Computed values

* ScAlB4 (Pbam, No. 55): r2SCAN Im ε_inter at ħω = 3 eV 12, Im ε_inter at ħω = 5 eV 9.5